Simulation summary

r²SCAN predicts that Pd$_{3}$Pt$_{4}$Sb (I4/mmm) has a Sb 5p electron count per atom (filled states) of 3.0 and a band center ε_5p − E$_{F}$ of occupied Sb states of -5.62 eV.
r2SCAN+rVV10 gives Ba$_{3}$GaSb$_{3}$ (Cmce) a Ba 5p electron count per atom (filled states) of 6.0, an occupied Ba 5p band center relative to the valence band maximum of -13.54 eV, a Ga 4s electron count per atom (filled states) of 1.2, an occupied Ga 4s band center relative to the valence band maximum of -6.75 eV, a Ga 4p electron count per atom (filled states) of 2.2 and a Sb 5s electron count per atom (filled states) of 1.7.
r²SCAN predicts that CaGa$_{2}$S$_{4}$ (P2$_{1}$/c) has a Ga 4s electron count per atom (filled states) of 0.9, an occupied Ga 4s band center relative to the valence band maximum of -7.39 eV, a Ga 4p electron count per atom (filled states) of 1.7, a S 3p electron count per atom (filled states) of 4.8 and an occupied S 3p band center relative to the valence band maximum of -2.14 eV.
r²SCAN predicts that Mg$_{14}$ZnGa (P-6m2) has a Zn 3d electron count per atom (filled states) of 10, a band center ε_3d − E$_{F}$ of occupied Zn states of -7.40 eV, a Ga 4s electron count per atom (filled states) of 1.8, a band center ε_4s − E$_{F}$ of occupied Ga states of -6.08 eV, a Ga 4p electron count per atom (filled states) of 3.6 and a band center ε_4p − E$_{F}$ of occupied Ga states of -2.65 eV.
r2SCAN+rVV10 gives FrAu2As (Cmcm) an Au 5d electron count per atom (filled states) of 9.7, an occupied Au 5d band center relative to the valence band maximum of -3.61 eV, an As 4s electron count per atom (filled states) of 1.7, an occupied As 4s band center relative to the valence band maximum of -11.06 eV, an As 4p electron count per atom (filled states) of 4.1 and an occupied As 4p band center relative to the valence band maximum of -2.81 eV.
r2SCAN+rVV10 predicts that LaMgBi$_{2}$ (P4/mmm) has a La 5d electron count per atom (filled states) of 2.4, a La 4f electron count per atom (filled states) of 0.2, a band center ε_4f − E$_{F}$ of occupied La states of -1.19 eV, a Bi 6s electron count per atom (filled states) of 1.7, a band center ε_6s − E$_{F}$ of occupied Bi states of -10.96 eV and a Bi 6p electron count per atom (filled states) of 3.6.
r²SCAN predicts that Sc$_{4}$AgZnAl$_{2}$ (R-3m) has a Sc 3d electron count per atom (filled states) of 1.9, a band center ε_3d − E$_{F}$ of occupied Sc states of -1.70 eV, an Ag 4d electron count per atom (filled states) of 9.7, a band center ε_4d − E$_{F}$ of occupied Ag states of -5.32 eV, a Zn 3d electron count per atom (filled states) of 9.9 and a band center ε_3d − E$_{F}$ of occupied Zn states of -7.36 eV.
r²SCAN gives CaAu$_{7}$Zn$_{5}$ (Imm2) an Au 5d electron count per atom (filled states) of 9.8, a band center ε_5d − E$_{F}$ of occupied Au states of -4.77 eV, a Zn 3d electron count per atom (filled states) of 10 and a band center ε_3d − E$_{F}$ of occupied Zn states of -7.82 eV.
r²SCAN gives Fe$_{2}$RhPt (P4/mmm) a Fe 3d electron count per atom (filled states) of 6.4, a band center ε_3d − E$_{F}$ of occupied Fe states of -3.80 eV, a Rh 4d electron count per atom (filled states) of 8.4, a band center ε_4d − E$_{F}$ of occupied Rh states of -2.90 eV, a Pt 5d electron count per atom (filled states) of 9.0 and a band center ε_5d − E$_{F}$ of occupied Pt states of -4.13 eV.
r²SCAN gives YbAuCd (Pnma) an Yb 5d electron count per atom (filled states) of 2.1, a band center ε_5d − E$_{F}$ of occupied Yb states of -3.03 eV, an Yb 4f electron count per atom (filled states) of 13.8, a band center ε_4f − E$_{F}$ of occupied Yb states of -0.32 eV, an Au 5d electron count per atom (filled states) of 9.7 and a band center ε_5d − E$_{F}$ of occupied Au states of -5.01 eV.
r²SCAN gives Hf$_{3}$Rh$_{4}$Ge$_{2}$Si$_{2}$ (Immm) a Hf 5d electron count per atom (filled states) of 3.0, a band center ε_5d − E$_{F}$ of occupied Hf states of -2.87 eV, a Rh 4d electron count per atom (filled states) of 8.3, a band center ε_4d − E$_{F}$ of occupied Rh states of -3.23 eV, a Ge 4s electron count per atom (filled states) of 1.3 and a band center ε_4s − E$_{F}$ of occupied Ge states of -9.57 eV.
r²SCAN gives La$_{2}$MnPt$_{6}$B (R-3m) a Pt 5d electron count per atom (filled states) of 8.9, a band center ε_5d − E$_{F}$ of occupied Pt states of -3.44 eV, a B 2p electron count per atom (filled states) of 2.7 and a band center ε_2p − E$_{F}$ of occupied B states of -5.33 eV.